Simulation summary

With harmonic transition-state theory on optB88-vdW//rev-vdW-DF2, we obtain for the reaction SiH2Br2* → SiH2Br* + Br* on Si-terminated tetragonal MoSi2(112) (remark: the same calculation in rev-vdW-DF2 missed its lab check on barriers) a log10 of the forward rate constant in s⁻¹ at 200 °C of 9.2, a log10 of the forward rate constant in s⁻¹ at 300 °C of 9.7, a log10 of the forward rate constant in s⁻¹ at 400 °C of 10.1, a log10 of the reverse rate constant in s⁻¹ at 300 °C, per site at unit coverages of -1.7 and a log10 of the reaction probability per incident gas molecule at 300 °C of -2.2.

Calculations on the reaction PH2(tBu) → PH(tBu)* + H* (PH2(tBu) = (tert-butyl)phosphine) on bare Si0.5Ge0.5(100), with buckled dimers (p(2×2)) (1.22 nm² cell, gas at 10 Pa) with transition-state theory on rev-vdW-DF2//r2SCAN+rVV10 (remark: this method missed its lab check on sticking probabilities; a lower path may exist; one random arrangement of the alloy; the product can fall back, so it assumes a further step that takes 1 s) yield a log10 of net reaction events per site per second at 150 °C, disregarding competing reactions of 1.7, a log10 of net reaction events per site per second at 250 °C, disregarding competing reactions of 1.2, a log10 of net reaction events per site per second at 350 °C, disregarding competing reactions of -0.6 and a log10 of net reaction events per site per second at 450 °C, disregarding competing reactions of -2.4.

Calculations on Ga on the Hf site adjacent to interstitial H (Ga_Hf–H_i) in HZO (space group Pc, monoclinic) (polar orthorhombic phase, Hf and Zr in alternate (001) planes, charge -2, atom: O with 1 Ga at 1.97 Å, 2 Zr at 2.16 to 2.58 Å and 1 Hf at 2.28 Å, 2.0 Å from the defect) with PBEsol ΔSCF on r2SCAN geometries (remark: such values missed their lab check) yield a ΔE_B(O 1s) relative to the same site in the perfect lattice of -0.41 eV and an O 1s core-level shift with respect to the site-averaged pristine bulk value of -0.64 eV.

With r2SCAN+rVV10, we obtain for a C atom (bonded to 3 H and C) of intact adsorbed BuNH2 on NH2/NH-terminated a-Si3N4 (4.3 NH2 nm⁻², 4.3 NH nm⁻²) (surface coverage 0.86 nm⁻²) (remark: one small patch, and a learned potential made the glass; the surface is metastable, as it has a lower form; a bond of the surface opens) a bonded C–H distance of 1.09 Å, a bond length d(C-C) of 1.52 Å and a height relative to the topmost heavy atom of the surface before adsorption of 3.3 Å.

Calculations on interstitial O adjacent to interstitial O (O_i–O_i) in 4H-silicon carbide (4H polytype, charge -1, spin 1/2, about C1 symmetry, nucleus: Si with 2 O at 1.63 to 1.75 Å and 3 C at 1.87 to 1.95 Å, 1.95 Å from the atom with the most spin) with r2SCAN on HSE06 geometries (remark: this charge is never the stable one) yield a Voronoi spin population of the atom of 0.013 electrons.

With optB88-vdW//rev-vdW-DF2, we obtain for CH3CH(CH2)CH3 on Al3Sc(111) with mixed Al/Sc termination (A = 1.16 nm²) (remark: not checked against measurements; the surface itself rearranges; at best metastable in rev-vdW-DF2; a forced packing, past saturation; may be far too high, as forms that rebuild the surface were set aside) an E_form per adsorbate (mean, 6.9 nm⁻², reference states CH4(g), H2(g)) of 3.40 eV.

Calculations on interstitial H (H_i) in h-boron nitride (space group P63/mmc, hexagonal) (at the measured lattice, charge 0, spin 1/2, about C3v symmetry, nucleus: N with 3 B at 1.44 to 1.48 Å, 2.13 Å from the atom with the most spin, mean of 3 alike) with PBEsol on HSE06 geometries (remark: this charge is never the stable one) yield an a_iso(¹⁴N) of 10.3 MHz, an axial part b of the ¹⁴N hyperfine interaction (A∥ = a_iso + 2b) of 5.86 MHz, a ¹⁴N nuclear quadrupole coupling constant of 0.66 MHz and a Voronoi spin population of the atom of 0.109 electrons.

With r²SCAN, we obtain for an In atom (bonded to 5 O; 2.62 Å from the defect) at interstitial H (charge +1; as a hydroxyl; nearest metals Zn at 2.4 Å, In at 2.5 Å, In at 2.6 Å, In at 2.7 Å and In at 2.7 Å) in amorphous In-Ga-Zn oxide (In:Ga:Zn = 4:1:1) (remark: such values missed their lab check, which had only other elements; a learned potential made the glass; the sign means little, as η is near 1) a quadrupole coupling constant C_Q of ¹¹⁵In of 194 MHz and an EFG asymmetry parameter η of 0.97.

With r²SCAN, we obtain for a Zn atom (bonded to 3 O; to 4 O without the defect; 2.59 Å from the defect) at an O vacancy holding two H (charge +2; as one H on metal and a hydroxyl; the missing O was bonded to 1 In, 1 Ga and 1 Zn; nearest metals Ga at 1.8 Å, In at 2.1 Å, Zn at 2.6 Å, Ga at 3.1 Å and Zn at 3.8 Å) in low-density a-InGaZnO4 (ρ = 4.75 g/cm³) (remark: such values missed their lab check; a learned potential made the glass) a ⁶⁷Zn NQCC (C_Q) of 54.5 MHz and an EFG asymmetry parameter η of 0.24.

With r²SCAN, we obtain for the Ti-P pair (Ti on Cu's site and P on Cu's site) in Cu (space group Fm-3m) (108-site supercell) a pair separation r(Ti–P) for the most stable structure identified of 2.52 Å.

With r2SCAN+rVV10//rev-vdW-DF2, we obtain for adsorbed Al(C2H5)2(CH3O) on Al-terminated Al3Ta(110) (remark: the same calculation in rev-vdW-DF2 missed its lab check; some starts fell apart, so it may be short-lived) a chemisorption or physisorption energy (negative if bound) of -2.39 eV and a formation energy relative to Al(s), CH4(g), H2O(g) and H2(g) of 1.31 eV.

Calculations on a C atom (bonded to 3 H and C; one of 2 alike) of intact adsorbed GaEt3 on bare α-Al2O3(0001) (coverage 0.73 per nm²) with PBEsol ΔSCF on r2SCAN+rVV10 geometries (remark: its lab check passed, but had no case like this; at best metastable, as a reacted form is lower) yield an E_B(C 1s) (adsorbate-free surface E_vac = 0, calibrated to one experimental line) of 289.75 eV.

With r2SCAN-D4//ωB97X-D3(BJ), we obtain for e + InCl2(OCH2CF3) → OCH2CF3 + InCl2+ + 2e (dissociative ionization, gas phase) (remark: not checked against measurements) a thermodynamic energy threshold E_thr at 0 K of 11.16 eV.

Calculations on Mo5/Ag(111) (energetically best mounded or standing shape) with r2SCAN+rVV10 (remark: the program warned about an electronic state) yield a shortest Mo-Mo internuclear distance in the cluster of 2.22 Å, a shortest distance to a surface Ag atom of 2.74 Å, a Bader charge transfer from the cluster to the support (positive when the cluster loses electrons) of 1.05 e, a sum of the Hirshfeld spin moments of the cluster atoms of 0.9 Bohr magnetons and a cluster adhesion energy referenced to the unrelaxed gas-phase cluster in its supported shape (positive means bound) of 6.94 eV.

Calculations on the reaction Ti(CH3)Cl3* → TiCl3* + CH3* on Al-terminated γ-TiAl(110) with harmonic transition-state theory on optB88-vdW//rev-vdW-DF2 (remark: the same calculation in rev-vdW-DF2 missed its lab check on barriers) yield a log10 of the forward rate constant in s⁻¹ at 200 °C of 6.5, a log10 of the forward rate constant in s⁻¹ at 300 °C of 7.8, a log10 of the forward rate constant in s⁻¹ at 400 °C of 8.7, a log10 of the reverse rate constant in s⁻¹ at 300 °C, per site at unit coverages of 9.3 and a log10 of the reaction probability per incident gas molecule at 300 °C of 0.0.

Calculations on the adsorbed product of the step O-MoOCl3* + H2O → O-MoOCl2(OH)* + HCl (earlier: MoOCl4 binds at O-H and loses Cl as HCl) on α-cristobalite SiO2(101) slab with single (Q3) silanols at a coverage of 4.9 nm⁻² (surface coverage 0.61 nm⁻²) with r2SCAN on r2SCAN+rVV10 geometries (remark: the product may have lower forms) yield an adsorbate-induced vacuum level shift relative to the adsorbate-free surface of 0.42 eV.

Calculations on the gas-phase dissociative ionization e⁻ + SnMe2(OH)2 → SnMe(OH)2⁺ + CH3 + 2 e⁻ with ωB97M-V//ωB97X-D3(BJ) (remark: not checked against measurements) yield a thermodynamic energy threshold E_thr at 0 K of 10.12 eV.

Calculations on the reaction Ru(cyclo[C(CHCH3)CHCHCHCHCH])(chd)* → Ru(chd)* + cyclo[C(CHCH3)CHCHCHCHCH]* on Ru(0001) (chd: 1,3-cyclohexadiene) with RPBE//rev-vdW-DF2 (remark: close to its periodic image, so may depend on the cell's size; the barrier may be far too high, as the path may not begin at the reactant's lowest pose; no saddle, as the path falls straight to the products) yield a barrier along the proposed path, relative to the adsorbed reactant of 0.07 eV.

Calculations on gaseous Ru(chd)(CO) (name: carbonyl(1,3-cyclohexadiene)ruthenium) with ωB97M-V without VV10//ωB97X-D3(BJ) (remark: not checked against measurements) yield an average static electronic dipole polarizability of 17.1 Å³.

Calculations on a (111) superlattice of perovskite SrTiO3 and SrZrO3 (1 and 3 cation planes in turn, stress-free, space group P21/c, pseudocubic axes a ≤ b ≤ c) with LDA (remark: not checked against measurements) yield an a-axis lattice constant of 3.998 Å, a lattice constant b of 4.012 Å, a lattice parameter c of 4.012 Å, a volume per f.u. of 64.35 Å³, a mean metal–anion–metal bridging angle between octahedra of 157.2 degrees and a maximum angular distortion of the unit cell from 90° of 0.2 degrees.

With HSE06-D3(BJ)//r2SCAN+rVV10, we obtain for the reaction O-H* + HfCp(NMe2)3 → O-Hf(C5H5)(NMe2)2* + HNMe2 (HfCp(NMe2)3 = (cyclopentadienyl)tris(dimethylamido)hafnium) at a full inhibitor layer of hexanethiol (bound by HexSH + OH* → C6H13S* + H2O; 4.2 per nm²), less one molecule per cell, on a-HfO2 (6.7 OH/nm²) (supercell area of 1.19 nm²) (remark: not checked against measurements; a surface atom is drawn up, over an unknown barrier; an unconfirmed saddle; one patch of a glass that a learned potential made) a transition-state energy relative to the separated reactants of 0.90 eV, an activation barrier relative to the adsorbed state of 1.84 eV and a transition-state destabilization by the inhibitor (positive if raised), inhibited minus uninhibited surface at their respective best sites of 2.65 eV.

With GGA-PBEsol, we obtain for the band of the Hf-N stretch of N bonded to two C and Hf (mixed with the rock of CH3 bonded to N; skeletal bend at N bonded to two C and Hf; the 2nd highest in wavenumber of 3 such; one mode per cell) at the reacting site after the step O-H* + Hf(NEtMe)4 → O-Hf(NEtMe)3* + HNEtMe on OH/H-terminated Ge(100)-(2×1) (one of each per dimer, all OH on the same side of the dimer row) (simulation cell of 1.3 nm²) (remark: the product may have lower forms) a harmonic vibrational wavenumber ν̃ of 502 cm-1.

Calculations on a vacancy on the Al sublattice (VAl) in ZrAl (space group Cmcm, orthorhombic) with RPBE (remark: the same calculation in r2SCAN missed its lab check on diffusion in compounds) yield an E_f,eff (300 °C, stoichiometric composition) of 1.99 eV.

With RPBE//rev-vdW-DF2, we obtain for SiH2N(CH3)2 adsorbed on Si-terminated TaSi2(10-12) (remark: the same calculation in rev-vdW-DF2 missed its lab check) a reaction energy of formation from gaseous CH4, NH3, SiH4 and H2 of 1.39 eV.